Simulation summary

RbBrF₂ in R3̄m, #166 by r2SCAN shifted to the HSE06 gap → static refractive index n(0) 1.51, ε_∞ 2.28, refractive index at 589 nm 1.53, Δn (long-wavelength limit) 0.307, birefringence at a wavelength of 589 nm 0.332, Abbe's number 41